Simulation summary

## PtNiS2 (P41)
r2SCAN+rVV10 results
magnetization M: 0.00 μ_B/atom

## Ni3EuSm4C (Pmmn)
r²SCAN results
remark: 4f moments left out
magnetization M: 0.00 μ_B/atom

## Fe4LiN4 (P-4)
r²SCAN results
magnetization M: 0.00 μ_B/atom

## Pd2C (C2/m)
r²SCAN results
magnetization M: 0.00 μ_B/atom

## CoB2O4 (P1)
r2SCAN+U results
remark: the magnetic order is undecided
magnetization M: 0.00 μ_B/atom

## ZrK2Cl3F3 (P-3)
r²SCAN results
magnetization M: 0.00 μ_B/atom

## Sn2In2O5 (P-4m2)
r2SCAN+rVV10 results
magnetization M: 0.00 μ_B/atom

## Ta3GaN6 (Cm)
r²SCAN results
magnetization M: 0.00 μ_B/atom

## LiNO3 (R-3c)
r²SCAN results
magnetization M: 0.00 μ_B/atom

## chalcopyrite SnCdAs2 (I-42d)
r2SCAN+rVV10 results
magnetization M: 0.00 μ_B/atom

## Ti3Mn5Al (C2/m)
r²SCAN results
remark: the magnetic order is undecided
magnetization M: 0.32 μ_B/atom

## Ni3BIO8 (R-3m)
r2SCAN+U results
magnetization M: 0.00 μ_B/atom

## Sc3MoN5 (P-1)
r²SCAN results
magnetization M: 0.00 μ_B/atom

## NbSnSrN3 (I4mm)
r²SCAN results
magnetization M: 0.00 μ_B/atom

## Nb3Hf2S2 (I4/mmm)
r²SCAN results
magnetization M: 0.00 μ_B/atom

## Zr2NiO5 (Pnma)
r2SCAN+U results
magnetization M: 0.00 μ_B/atom